Relaxed structures from a DFT study of H at the Σ9 (114)[1-10] symmetric tilt grain boundary in fcc Cu

They can include metastable forms and reference structures, such as a clean host or a free molecule. Learned potentials proposed many of the starting structures, and made any amorphous part.

A slab (Cu216H), relaxed in r2SCAN with the first 32 atoms held:
217
Lattice="10.1135 0 0 5.0567 10.727 0 0 0 35.8" pbc="T T F"
Cu 0.633 1.252 16.306
Cu 3.161 1.252 16.306
Cu 5.69 1.252 16.306
Cu 8.218 1.252 16.306
Cu 4.426 5.955 16.878
Cu 6.954 5.955 16.878
Cu 9.482 5.955 16.878
Cu 12.01 5.955 16.878
Cu 6.954 10.02 17.302
Cu 9.482 10.02 17.302
Cu 12.01 10.02 17.302
Cu 14.539 10.02 17.302
Cu 1.897 2.639 17.849
Cu 4.426 2.639 17.849
Cu 6.954 2.639 17.849
Cu 9.482 2.639 17.849
Cu 5.69 8.003 17.95
Cu 8.218 8.003 17.95
Cu 10.746 8.003 17.95
Cu 13.274 8.003 17.95
Cu 3.161 4.656 18.496
Cu 5.69 4.656 18.496
Cu 8.218 4.656 18.496
Cu 10.746 4.656 18.496
Cu 0.633 0.592 18.92
Cu 3.161 0.592 18.92
Cu 5.69 0.592 18.92
Cu 8.218 0.592 18.92
Cu 4.426 6.616 19.492
Cu 6.954 6.616 19.492
Cu 9.482 6.616 19.492
Cu 12.01 6.616 19.492
Cu 5.682 8.279 6.5
Cu 8.21 8.279 6.5
Cu 10.739 8.278 6.5
Cu 13.267 8.278 6.5
Cu 6.946 6.106 6.95
Cu 9.475 6.106 6.95
Cu 12.003 6.106 6.95
Cu 4.418 6.106 6.95
Cu 6.946 10.295 7.475
Cu 9.474 10.295 7.475
Cu 12.002 10.295 7.476
Cu 14.531 10.295 7.476
Cu 3.153 4.062 7.904
Cu 5.681 4.061 7.904
Cu 8.21 4.061 7.904
Cu 10.738 4.061 7.904
Cu 4.417 8.01 8.54
Cu 6.946 8.01 8.54
Cu 9.474 8.01 8.54
Cu 12.002 8.01 8.54
Cu 3.153 1.516 8.58
Cu 5.681 1.516 8.58
Cu 8.209 1.516 8.58
Cu 10.738 1.516 8.58
Cu 4.416 5.665 9.337
Cu 6.944 5.665 9.337
Cu 9.473 5.664 9.337
Cu 12.001 5.665 9.337
Cu 5.683 9.898 9.59
Cu 8.212 9.898 9.589
Cu 10.74 9.898 9.59
Cu 13.268 9.898 9.589
Cu 1.889 3.265 9.946
Cu 4.418 3.265 9.947
Cu 6.946 3.265 9.946
Cu 9.474 3.265 9.946
Cu 5.682 7.438 10.585
Cu 8.211 7.438 10.585
Cu 10.739 7.438 10.585
Cu 13.267 7.438 10.585
Cu 1.894 0.965 10.775
Cu 4.422 0.965 10.775
Cu 6.95 0.965 10.775
Cu 9.478 0.964 10.775
Cu 3.154 5.005 11.398
Cu 5.683 5.006 11.399
Cu 8.212 5.005 11.398
Cu 10.74 5.006 11.399
Cu 4.422 9.294 11.661
Cu 6.951 9.294 11.661
Cu 9.479 9.294 11.661
Cu 12.008 9.294 11.661
Cu 3.16 2.701 12.144
Cu 5.689 2.701 12.144
Cu 8.217 2.701 12.144
Cu 10.745 2.701 12.143
Cu 4.423 6.78 12.63
Cu 6.952 6.78 12.631
Cu 9.48 6.78 12.631
Cu 12.008 6.78 12.631
Cu 0.633 0.368 12.875
Cu 3.162 0.369 12.876
Cu 5.69 0.369 12.876
Cu 8.219 0.369 12.876
Cu 4.425 4.417 13.566
Cu 6.955 4.417 13.566
Cu 9.482 4.417 13.568
Cu 12.011 4.417 13.568
Cu 5.69 8.623 13.687
Cu 8.219 8.623 13.689
Cu 10.747 8.623 13.688
Cu 13.275 8.623 13.689
Cu 1.899 2.12 14.314
Cu 4.428 2.12 14.314
Cu 6.956 2.12 14.314
Cu 9.485 2.12 14.314
Cu 3.162 6.212 14.731
Cu 5.691 6.211 14.73
Cu 8.219 6.212 14.731
Cu 10.747 6.212 14.731
Cu 6.956 10.402 14.882
Cu 9.485 10.402 14.883
Cu 12.013 10.402 14.882
Cu 14.542 10.402 14.882
Cu 4.427 8.119 15.766
Cu 6.954 8.119 15.766
Cu 9.483 8.119 15.766
Cu 12.011 8.119 15.766
Cu 3.161 3.864 15.872
Cu 5.689 3.863 15.869
Cu 8.217 3.863 15.872
Cu 10.746 3.864 15.871
Cu 4.424 9.227 19.928
Cu 6.954 9.227 19.928
Cu 9.481 9.227 19.925
Cu 12.01 9.226 19.926
Cu 3.163 2.755 20.032
Cu 5.691 2.756 20.036
Cu 8.218 2.755 20.032
Cu 10.747 2.756 20.033
Cu 3.163 5.039 20.917
Cu 5.693 5.038 20.915
Cu 8.222 5.038 20.917
Cu 10.749 5.039 20.918
Cu 1.898 0.847 21.066
Cu 4.428 0.848 21.067
Cu 6.953 0.848 21.067
Cu 9.483 0.847 21.066
Cu 5.692 7.482 21.484
Cu 8.221 7.482 21.485
Cu 10.748 7.483 21.484
Cu 13.277 7.482 21.485
Cu 1.898 3.259 22.111
Cu 4.425 3.262 22.114
Cu 6.956 3.262 22.114
Cu 9.483 3.259 22.111
Cu 5.69 9.778 22.228
Cu 8.221 9.779 22.231
Cu 10.747 9.779 22.228
Cu 13.273 9.779 22.231
Cu 4.426 5.73 22.922
Cu 6.955 5.73 22.922
Cu 9.483 5.732 22.926
Cu 12.011 5.732 22.925
Cu 3.162 1.414 23.162
Cu 5.688 1.419 23.17
Cu 8.213 1.414 23.162
Cu 10.744 1.414 23.165
Cu 4.425 8.062 23.653
Cu 6.953 8.062 23.654
Cu 9.482 8.064 23.656
Cu 12.009 8.064 23.657
Cu 3.154 3.934 24.146
Cu 5.687 3.928 24.139
Cu 8.22 3.934 24.146
Cu 10.744 3.931 24.14
Cu 6.95 10.367 24.394
Cu 9.479 10.37 24.399
Cu 12.001 10.37 24.399
Cu 14.53 10.366 24.394
Cu 3.156 6.327 25.024
Cu 5.686 6.324 25.022
Cu 8.216 6.327 25.024
Cu 10.743 6.328 25.025
Cu 1.895 2.071 25.203
Cu 4.415 2.077 25.216
Cu 6.951 2.076 25.216
Cu 9.47 2.071 25.203
Cu 5.682 8.626 25.846
Cu 8.214 8.627 25.852
Cu 10.739 8.631 25.854
Cu 13.263 8.627 25.852
Cu 4.418 4.531 26.208
Cu 6.949 4.531 26.207
Cu 9.488 4.538 26.232
Cu 11.993 4.537 26.232
Cu 0.624 0.289 26.447
Cu 3.152 0.302 26.457
Cu 5.68 0.306 26.463
Cu 8.209 0.302 26.457
Cu 10.739 2.622 27.233
Cu 4.419 6.884 27.212
Cu 6.944 6.884 27.212
Cu 9.479 6.878 27.223
Cu 11.997 6.878 27.222
Cu 5.682 2.647 27.253
Cu 3.136 2.652 27.266
Cu 8.228 2.652 27.266
Cu 6.949 9.423 27.89
Cu 9.472 9.436 27.895
Cu 12.004 9.436 27.895
Cu 14.528 9.422 27.89
Cu 5.682 4.934 28.323
Cu 3.178 4.952 28.314
Cu 8.187 4.952 28.314
Cu 10.739 4.946 28.386
Cu 0.626 0.732 28.825
Cu 5.683 0.744 28.849
Cu 3.14 0.769 28.845
Cu 8.226 0.769 28.844
Cu 4.417 2.919 29.291
Cu 6.948 2.919 29.291
Cu 1.885 2.957 29.329
Cu 9.48 2.957 29.329
H 10.739 4.001 29.875

A slab (Cu216H), relaxed in r2SCAN with the first 32 atoms held:
217
Lattice="10.1135 0 0 5.0567 10.727 0 0 0 35.8" pbc="T T F"
Cu 0.633 1.252 16.306
Cu 3.161 1.252 16.306
Cu 5.69 1.252 16.306
Cu 8.218 1.252 16.306
Cu 4.426 5.955 16.878
Cu 6.954 5.955 16.878
Cu 9.482 5.955 16.878
Cu 12.01 5.955 16.878
Cu 6.954 10.02 17.302
Cu 9.482 10.02 17.302
Cu 12.01 10.02 17.302
Cu 14.539 10.02 17.302
Cu 1.897 2.639 17.849
Cu 4.426 2.639 17.849
Cu 6.954 2.639 17.849
Cu 9.482 2.639 17.849
Cu 5.69 8.003 17.95
Cu 8.218 8.003 17.95
Cu 10.746 8.003 17.95
Cu 13.274 8.003 17.95
Cu 3.161 4.656 18.496
Cu 5.69 4.656 18.496
Cu 8.218 4.656 18.496
Cu 10.746 4.656 18.496
Cu 0.633 0.592 18.92
Cu 3.161 0.592 18.92
Cu 5.69 0.592 18.92
Cu 8.218 0.592 18.92
Cu 4.426 6.616 19.492
Cu 6.954 6.616 19.492
Cu 9.482 6.616 19.492
Cu 12.01 6.616 19.492
H 10.731 10.088 6.28
Cu 5.674 8.287 6.509
Cu 8.186 8.277 6.511
Cu 10.731 8.335 6.481
Cu 13.275 8.277 6.511
Cu 4.407 6.112 6.957
Cu 6.94 6.112 6.957
Cu 9.481 6.138 6.957
Cu 11.979 6.138 6.958
Cu 9.471 10.334 7.43
Cu 11.991 10.335 7.429
Cu 6.937 10.304 7.477
Cu 14.525 10.305 7.476
Cu 3.142 4.081 7.909
Cu 5.674 4.073 7.914
Cu 8.207 4.08 7.908
Cu 10.731 4.069 7.911
Cu 3.147 1.527 8.581
Cu 5.674 1.539 8.604
Cu 8.203 1.527 8.581
Cu 10.731 1.525 8.582
Cu 4.408 8.022 8.551
Cu 6.941 8.021 8.551
Cu 9.467 8.01 8.554
Cu 11.996 8.01 8.554
Cu 4.408 5.676 9.344
Cu 6.941 5.676 9.344
Cu 9.468 5.666 9.347
Cu 11.995 5.666 9.347
Cu 5.677 9.907 9.591
Cu 8.225 9.915 9.561
Cu 10.733 9.9 9.6
Cu 13.242 9.915 9.561
Cu 1.883 3.268 9.95
Cu 4.408 3.277 9.953
Cu 6.942 3.277 9.953
Cu 9.468 3.268 9.951
Cu 5.677 7.447 10.59
Cu 8.204 7.441 10.595
Cu 10.733 7.442 10.593
Cu 13.263 7.441 10.595
Cu 1.887 0.968 10.776
Cu 4.416 0.97 10.773
Cu 6.944 0.97 10.773
Cu 9.474 0.968 10.776
Cu 3.149 5.01 11.407
Cu 5.678 5.012 11.401
Cu 8.207 5.01 11.407
Cu 10.734 5.009 11.406
Cu 4.41 9.304 11.648
Cu 6.952 9.304 11.648
Cu 9.471 9.298 11.664
Cu 12.005 9.299 11.664
Cu 3.156 2.704 12.145
Cu 5.684 2.704 12.146
Cu 8.212 2.704 12.144
Cu 10.741 2.704 12.147
Cu 4.421 6.782 12.637
Cu 6.944 6.782 12.637
Cu 9.475 6.783 12.637
Cu 12.003 6.783 12.636
Cu 0.629 0.371 12.877
Cu 3.158 0.373 12.873
Cu 5.686 0.371 12.873
Cu 8.213 0.372 12.873
Cu 4.423 4.418 13.57
Cu 6.948 4.418 13.57
Cu 9.478 4.418 13.572
Cu 12.007 4.418 13.572
Cu 5.685 8.632 13.676
Cu 8.212 8.626 13.689
Cu 10.743 8.625 13.689
Cu 13.273 8.625 13.689
Cu 1.897 2.121 14.314
Cu 4.425 2.122 14.317
Cu 6.954 2.122 14.316
Cu 9.481 2.121 14.314
Cu 3.16 6.214 14.733
Cu 5.687 6.211 14.734
Cu 8.214 6.214 14.732
Cu 10.744 6.212 14.733
Cu 6.954 10.404 14.881
Cu 9.481 10.404 14.88
Cu 12.009 10.404 14.88
Cu 14.536 10.404 14.881
Cu 4.425 8.121 15.764
Cu 6.947 8.121 15.763
Cu 9.478 8.12 15.767
Cu 12.008 8.12 15.767
Cu 3.16 3.865 15.873
Cu 5.687 3.863 15.874
Cu 8.215 3.865 15.871
Cu 10.744 3.862 15.873
Cu 4.423 9.23 19.926
Cu 6.951 9.229 19.926
Cu 9.479 9.229 19.925
Cu 12.008 9.229 19.925
Cu 3.157 2.757 20.033
Cu 5.685 2.757 20.033
Cu 8.213 2.757 20.033
Cu 10.742 2.758 20.032
Cu 3.16 5.042 20.916
Cu 5.688 5.043 20.916
Cu 8.216 5.042 20.916
Cu 10.744 5.043 20.915
Cu 1.893 0.852 21.066
Cu 4.422 0.852 21.066
Cu 6.95 0.852 21.066
Cu 9.479 0.852 21.066
Cu 5.689 7.489 21.481
Cu 8.217 7.49 21.482
Cu 10.746 7.489 21.482
Cu 13.274 7.489 21.481
Cu 1.892 3.266 22.109
Cu 4.42 3.266 22.11
Cu 6.949 3.266 22.11
Cu 9.477 3.265 22.11
Cu 5.685 9.786 22.229
Cu 8.213 9.786 22.229
Cu 10.741 9.786 22.229
Cu 13.269 9.786 22.229
Cu 4.421 5.741 22.92
Cu 6.949 5.741 22.92
Cu 9.477 5.741 22.92
Cu 12.006 5.741 22.92
Cu 3.153 1.424 23.164
Cu 5.681 1.423 23.164
Cu 8.209 1.424 23.165
Cu 10.738 1.423 23.165
Cu 4.418 8.073 23.652
Cu 6.947 8.073 23.652
Cu 9.475 8.073 23.652
Cu 12.004 8.073 23.652
Cu 3.152 3.942 24.135
Cu 5.68 3.942 24.135
Cu 8.208 3.942 24.135
Cu 10.737 3.942 24.134
Cu 6.94 10.378 24.396
Cu 9.469 10.378 24.397
Cu 11.996 10.378 24.397
Cu 14.525 10.378 24.396
Cu 3.151 6.34 25.02
Cu 5.679 6.34 25.02
Cu 8.207 6.34 25.02
Cu 10.736 6.34 25.02
Cu 1.882 2.086 25.208
Cu 4.411 2.086 25.209
Cu 6.939 2.086 25.208
Cu 9.467 2.086 25.208
Cu 5.673 8.64 25.849
Cu 8.201 8.64 25.85
Cu 10.729 8.64 25.85
Cu 13.258 8.64 25.849
Cu 4.411 4.547 26.205
Cu 6.939 4.547 26.205
Cu 9.468 4.547 26.204
Cu 11.996 4.547 26.204
Cu 0.616 0.314 26.456
Cu 3.144 0.314 26.456
Cu 5.673 0.314 26.457
Cu 8.201 0.314 26.456
Cu 4.408 6.893 27.214
Cu 6.936 6.893 27.215
Cu 9.465 6.893 27.215
Cu 11.993 6.893 27.214
Cu 3.144 2.66 27.252
Cu 5.673 2.66 27.252
Cu 8.201 2.66 27.252
Cu 10.73 2.66 27.252
Cu 6.936 9.44 27.89
Cu 9.464 9.439 27.891
Cu 11.993 9.439 27.89
Cu 14.521 9.44 27.89
Cu 3.144 4.945 28.317
Cu 5.673 4.945 28.318
Cu 8.201 4.945 28.317
Cu 10.729 4.945 28.317
Cu 0.614 0.757 28.843
Cu 3.142 0.757 28.843
Cu 5.67 0.757 28.844
Cu 8.199 0.757 28.843
Cu 1.879 2.929 29.292
Cu 4.408 2.93 29.292
Cu 6.936 2.929 29.292
Cu 9.464 2.929 29.292

A slab (Cu216H), relaxed in r2SCAN with the first 32 atoms held:
217
Lattice="10.1135 0 0 5.0567 10.727 0 0 0 35.8" pbc="T T F"
Cu 0.633 1.252 16.306
Cu 3.161 1.252 16.306
Cu 5.69 1.252 16.306
Cu 8.218 1.252 16.306
Cu 4.426 5.955 16.878
Cu 6.954 5.955 16.878
Cu 9.482 5.955 16.878
Cu 12.01 5.955 16.878
Cu 6.954 10.02 17.302
Cu 9.482 10.02 17.302
Cu 12.01 10.02 17.302
Cu 14.539 10.02 17.302
Cu 1.897 2.639 17.849
Cu 4.426 2.639 17.849
Cu 6.954 2.639 17.849
Cu 9.482 2.639 17.849
Cu 5.69 8.003 17.95
Cu 8.218 8.003 17.95
Cu 10.746 8.003 17.95
Cu 13.274 8.003 17.95
Cu 3.161 4.656 18.496
Cu 5.69 4.656 18.496
Cu 8.218 4.656 18.496
Cu 10.746 4.656 18.496
Cu 0.633 0.592 18.92
Cu 3.161 0.592 18.92
Cu 5.69 0.592 18.92
Cu 8.218 0.592 18.92
Cu 4.426 6.616 19.492
Cu 6.954 6.616 19.492
Cu 9.482 6.616 19.492
Cu 12.01 6.616 19.492
Cu 5.68 8.278 6.499
Cu 8.209 8.278 6.499
Cu 10.737 8.278 6.499
Cu 13.265 8.278 6.5
Cu 4.416 6.105 6.949
Cu 6.944 6.105 6.949
Cu 9.473 6.105 6.949
Cu 12.001 6.105 6.948
Cu 6.944 10.294 7.474
Cu 9.473 10.294 7.475
Cu 12.001 10.294 7.475
Cu 14.53 10.294 7.475
Cu 3.151 4.061 7.903
Cu 5.679 4.061 7.903
Cu 8.208 4.061 7.903
Cu 10.736 4.061 7.903
Cu 4.416 8.01 8.54
Cu 6.944 8.009 8.54
Cu 9.472 8.009 8.54
Cu 12.001 8.009 8.54
Cu 3.151 1.515 8.579
Cu 5.679 1.515 8.579
Cu 8.208 1.515 8.579
Cu 10.736 1.515 8.579
Cu 4.415 5.664 9.336
Cu 6.943 5.664 9.336
Cu 9.471 5.664 9.336
Cu 12 5.664 9.336
Cu 5.682 9.897 9.589
Cu 8.21 9.897 9.589
Cu 10.738 9.897 9.588
Cu 13.267 9.897 9.588
Cu 1.887 3.264 9.945
Cu 4.416 3.264 9.945
Cu 6.944 3.264 9.945
Cu 9.473 3.264 9.945
Cu 5.681 7.437 10.585
Cu 8.209 7.437 10.584
Cu 10.738 7.437 10.584
Cu 13.266 7.437 10.584
Cu 1.892 0.964 10.775
Cu 4.421 0.964 10.774
Cu 6.949 0.964 10.774
Cu 9.477 0.964 10.774
Cu 3.153 5.005 11.398
Cu 5.682 5.005 11.399
Cu 8.21 5.005 11.398
Cu 10.738 5.005 11.398
Cu 4.421 9.294 11.66
Cu 6.95 9.294 11.661
Cu 9.478 9.294 11.661
Cu 12.006 9.294 11.66
Cu 3.16 2.7 12.143
Cu 5.688 2.7 12.143
Cu 8.216 2.7 12.143
Cu 10.744 2.7 12.143
Cu 4.422 6.779 12.63
Cu 6.95 6.779 12.631
Cu 9.479 6.779 12.631
Cu 12.007 6.779 12.631
Cu 0.632 0.368 12.876
Cu 3.161 0.368 12.876
Cu 5.689 0.369 12.876
Cu 8.218 0.369 12.876
Cu 4.425 4.417 13.567
Cu 6.954 4.416 13.567
Cu 9.481 4.417 13.567
Cu 12.01 4.416 13.567
Cu 5.689 8.623 13.688
Cu 8.218 8.623 13.688
Cu 10.746 8.623 13.688
Cu 13.275 8.623 13.688
Cu 1.899 2.12 14.313
Cu 4.427 2.12 14.314
Cu 6.956 2.12 14.314
Cu 9.484 2.12 14.314
Cu 3.161 6.211 14.731
Cu 5.69 6.212 14.73
Cu 8.218 6.212 14.73
Cu 10.746 6.211 14.731
Cu 6.956 10.403 14.882
Cu 9.484 10.402 14.882
Cu 12.012 10.402 14.882
Cu 14.541 10.402 14.882
Cu 4.425 8.118 15.766
Cu 6.954 8.119 15.767
Cu 9.482 8.119 15.766
Cu 12.01 8.119 15.766
Cu 3.16 3.863 15.871
Cu 5.688 3.864 15.872
Cu 8.217 3.863 15.872
Cu 10.745 3.863 15.871
Cu 4.424 9.228 19.928
Cu 6.953 9.227 19.926
Cu 9.482 9.228 19.928
Cu 12.009 9.227 19.927
Cu 3.162 2.756 20.032
Cu 5.692 2.756 20.033
Cu 8.216 2.756 20.033
Cu 10.746 2.756 20.032
Cu 3.162 5.04 20.917
Cu 5.689 5.041 20.919
Cu 8.222 5.042 20.919
Cu 10.749 5.041 20.917
Cu 1.897 0.849 21.066
Cu 4.426 0.848 21.067
Cu 6.954 0.847 21.066
Cu 9.482 0.848 21.067
Cu 5.692 7.484 21.484
Cu 8.219 7.485 21.484
Cu 10.748 7.485 21.483
Cu 13.277 7.484 21.483
Cu 1.897 3.259 22.108
Cu 4.427 3.259 22.105
Cu 6.954 3.263 22.113
Cu 9.481 3.26 22.106
Cu 5.689 9.78 22.23
Cu 8.218 9.781 22.23
Cu 10.746 9.781 22.232
Cu 13.274 9.781 22.231
Cu 4.421 5.735 22.929
Cu 6.954 5.733 22.923
Cu 9.486 5.735 22.929
Cu 12.011 5.736 22.927
Cu 3.159 1.417 23.166
Cu 5.687 1.418 23.166
Cu 8.214 1.418 23.166
Cu 10.742 1.417 23.167
Cu 4.421 8.064 23.654
Cu 6.952 8.064 23.654
Cu 9.483 8.064 23.654
Cu 12.008 8.067 23.654
Cu 3.163 3.93 24.127
Cu 5.683 3.934 24.14
Cu 8.217 3.934 24.14
Cu 10.738 3.931 24.127
Cu 6.947 10.37 24.397
Cu 9.477 10.367 24.399
Cu 12.003 10.373 24.4
Cu 14.529 10.367 24.399
Cu 3.149 6.331 25.044
Cu 5.684 6.329 25.022
Cu 8.215 6.329 25.021
Cu 10.749 6.331 25.044
Cu 1.889 2.073 25.21
Cu 4.417 2.076 25.212
Cu 6.946 2.079 25.212
Cu 9.475 2.076 25.212
Cu 5.681 8.636 25.846
Cu 8.209 8.636 25.846
Cu 10.743 8.627 25.86
Cu 13.259 8.627 25.86
Cu 4.407 4.54 26.22
Cu 6.946 4.537 26.204
Cu 9.485 4.54 26.219
Cu 12.003 4.51 26.174
Cu 0.623 0.308 26.459
Cu 3.15 0.308 26.459
Cu 5.676 0.307 26.459
Cu 8.211 0.306 26.459
Cu 4.44 6.89 27.206
Cu 6.944 6.881 27.216
Cu 9.448 6.89 27.207
Cu 3.149 2.658 27.262
Cu 5.681 2.651 27.255
Cu 8.208 2.65 27.255
Cu 10.74 2.658 27.261
Cu 12.001 6.9 27.288
Cu 6.944 9.427 27.887
Cu 9.472 9.432 27.89
Cu 12 9.447 27.898
Cu 14.529 9.431 27.889
Cu 5.68 4.928 28.319
Cu 8.209 4.928 28.319
Cu 3.141 4.948 28.354
Cu 10.747 4.948 28.354
Cu 0.621 0.738 28.848
Cu 3.155 0.738 28.848
Cu 5.68 0.746 28.849
Cu 8.209 0.746 28.849
H 12 6.039 28.805
Cu 1.888 2.873 29.313
Cu 4.417 2.916 29.293
Cu 6.944 2.915 29.3
Cu 9.472 2.916 29.293

A slab (Cu216H), relaxed in r2SCAN with the first 32 atoms held:
217
Lattice="10.1135 0 0 5.0567 10.727 0 0 0 35.8" pbc="T T F"
Cu 0.633 1.252 16.306
Cu 3.161 1.252 16.306
Cu 5.69 1.252 16.306
Cu 8.218 1.252 16.306
Cu 4.426 5.955 16.878
Cu 6.954 5.955 16.878
Cu 9.482 5.955 16.878
Cu 12.01 5.955 16.878
Cu 6.954 10.02 17.302
Cu 9.482 10.02 17.302
Cu 12.01 10.02 17.302
Cu 14.539 10.02 17.302
Cu 1.897 2.639 17.849
Cu 4.426 2.639 17.849
Cu 6.954 2.639 17.849
Cu 9.482 2.639 17.849
Cu 5.69 8.003 17.95
Cu 8.218 8.003 17.95
Cu 10.746 8.003 17.95
Cu 13.274 8.003 17.95
Cu 3.161 4.656 18.496
Cu 5.69 4.656 18.496
Cu 8.218 4.656 18.496
Cu 10.746 4.656 18.496
Cu 0.633 0.592 18.92
Cu 3.161 0.592 18.92
Cu 5.69 0.592 18.92
Cu 8.218 0.592 18.92
Cu 4.426 6.616 19.492
Cu 6.954 6.616 19.492
Cu 9.482 6.616 19.492
Cu 12.01 6.616 19.492
Cu 5.669 8.268 6.501
Cu 8.199 8.269 6.501
Cu 10.727 8.27 6.496
Cu 13.254 8.27 6.496
Cu 4.405 6.104 6.948
Cu 9.461 6.104 6.948
Cu 6.933 6.101 6.95
Cu 11.989 6.111 6.952
H 1.879 1.259 7.355
Cu 6.934 10.292 7.446
Cu 9.483 10.272 7.481
Cu 11.991 10.293 7.476
Cu 14.499 10.271 7.481
Cu 3.141 4.088 7.907
Cu 5.669 4.061 7.907
Cu 8.198 4.061 7.906
Cu 10.726 4.088 7.908
Cu 3.142 1.532 8.524
Cu 10.727 1.532 8.524
Cu 4.407 8.007 8.542
Cu 6.935 8.025 8.537
Cu 9.463 8.008 8.541
Cu 11.991 8.016 8.542
Cu 5.671 1.515 8.583
Cu 8.198 1.515 8.583
Cu 4.411 5.669 9.341
Cu 6.935 5.671 9.335
Cu 9.458 5.67 9.34
Cu 11.991 5.672 9.346
Cu 5.671 9.884 9.603
Cu 8.203 9.885 9.603
Cu 10.729 9.9 9.595
Cu 13.258 9.9 9.595
Cu 4.398 3.263 9.936
Cu 6.935 3.27 9.949
Cu 9.472 3.263 9.936
Cu 1.878 3.276 9.966
Cu 5.675 7.437 10.589
Cu 8.2 7.437 10.588
Cu 10.727 7.442 10.587
Cu 13.26 7.442 10.588
Cu 1.884 0.965 10.776
Cu 4.397 0.969 10.75
Cu 6.941 0.968 10.778
Cu 9.486 0.97 10.75
Cu 3.15 5.011 11.404
Cu 5.673 5.003 11.398
Cu 8.204 5.003 11.398
Cu 10.727 5.011 11.403
Cu 4.412 9.294 11.669
Cu 6.942 9.296 11.668
Cu 9.473 9.295 11.669
Cu 11.999 9.298 11.662
Cu 3.155 2.702 12.146
Cu 5.68 2.7 12.14
Cu 8.211 2.7 12.141
Cu 10.735 2.702 12.147
Cu 4.417 6.783 12.635
Cu 6.943 6.777 12.633
Cu 9.47 6.783 12.635
Cu 12 6.784 12.631
Cu 0.626 0.371 12.876
Cu 3.156 0.372 12.876
Cu 5.678 0.372 12.867
Cu 8.218 0.372 12.867
Cu 4.42 4.417 13.569
Cu 6.947 4.416 13.567
Cu 9.474 4.417 13.569
Cu 12.004 4.418 13.565
Cu 5.684 8.625 13.691
Cu 8.211 8.624 13.691
Cu 10.742 8.623 13.692
Cu 13.266 8.624 13.691
Cu 1.895 2.121 14.313
Cu 4.426 2.121 14.316
Cu 6.952 2.12 14.312
Cu 9.479 2.121 14.316
Cu 3.156 6.211 14.731
Cu 5.685 6.211 14.733
Cu 8.213 6.211 14.733
Cu 10.743 6.211 14.731
Cu 6.951 10.404 14.883
Cu 9.48 10.403 14.882
Cu 12.007 10.407 14.874
Cu 14.535 10.404 14.882
Cu 4.42 8.119 15.766
Cu 6.949 8.119 15.766
Cu 9.477 8.119 15.766
Cu 12.006 8.12 15.768
Cu 3.158 3.863 15.871
Cu 5.687 3.864 15.871
Cu 8.214 3.863 15.871
Cu 10.743 3.863 15.871
Cu 4.422 9.229 19.926
Cu 6.95 9.23 19.926
Cu 9.478 9.23 19.927
Cu 12.006 9.23 19.924
Cu 3.154 2.758 20.033
Cu 5.683 2.758 20.033
Cu 8.21 2.758 20.033
Cu 10.739 2.758 20.033
Cu 3.157 5.043 20.916
Cu 5.686 5.043 20.917
Cu 8.214 5.043 20.916
Cu 10.742 5.043 20.916
Cu 1.891 0.853 21.066
Cu 4.419 0.853 21.066
Cu 6.947 0.853 21.067
Cu 9.476 0.853 21.066
Cu 5.688 7.49 21.482
Cu 8.216 7.49 21.482
Cu 10.744 7.49 21.481
Cu 13.272 7.49 21.481
Cu 1.889 3.267 22.11
Cu 4.417 3.267 22.11
Cu 6.945 3.266 22.111
Cu 9.473 3.267 22.11
Cu 5.681 9.787 22.23
Cu 8.209 9.787 22.23
Cu 10.738 9.787 22.229
Cu 13.266 9.787 22.229
Cu 4.417 5.743 22.92
Cu 6.946 5.743 22.921
Cu 9.475 5.743 22.921
Cu 12.003 5.743 22.92
Cu 3.148 1.424 23.165
Cu 5.677 1.424 23.165
Cu 8.205 1.424 23.165
Cu 10.734 1.424 23.165
Cu 4.414 8.075 23.653
Cu 6.943 8.075 23.653
Cu 9.472 8.075 23.653
Cu 12 8.075 23.653
Cu 3.147 3.943 24.135
Cu 5.676 3.944 24.136
Cu 8.204 3.944 24.136
Cu 10.732 3.943 24.135
Cu 6.935 10.38 24.399
Cu 9.464 10.38 24.398
Cu 11.992 10.38 24.398
Cu 14.52 10.38 24.398
Cu 3.146 6.342 25.021
Cu 5.675 6.342 25.021
Cu 8.203 6.342 25.021
Cu 10.731 6.342 25.021
Cu 1.877 2.087 25.209
Cu 4.406 2.087 25.209
Cu 6.934 2.087 25.209
Cu 9.463 2.087 25.209
Cu 5.668 8.642 25.851
Cu 8.196 8.642 25.851
Cu 10.725 8.642 25.851
Cu 13.253 8.642 25.851
Cu 4.406 4.549 26.206
Cu 6.934 4.55 26.206
Cu 9.463 4.549 26.206
Cu 11.991 4.549 26.206
Cu 0.611 0.316 26.458
Cu 3.14 0.316 26.458
Cu 5.668 0.316 26.458
Cu 8.196 0.316 26.459
Cu 4.403 6.895 27.216
Cu 6.931 6.895 27.216
Cu 9.46 6.895 27.216
Cu 11.988 6.895 27.215
Cu 3.139 2.662 27.253
Cu 5.668 2.662 27.253
Cu 8.195 2.662 27.253
Cu 10.724 2.662 27.253
Cu 6.93 9.441 27.892
Cu 9.458 9.441 27.892
Cu 11.987 9.441 27.892
Cu 14.515 9.442 27.892
Cu 3.139 4.947 28.319
Cu 5.667 4.948 28.319
Cu 8.195 4.948 28.319
Cu 10.724 4.947 28.319
Cu 0.607 0.76 28.845
Cu 3.135 0.76 28.845
Cu 5.664 0.76 28.845
Cu 8.192 0.76 28.845
Cu 1.873 2.932 29.293
Cu 4.402 2.932 29.293
Cu 6.93 2.932 29.293
Cu 9.459 2.932 29.293
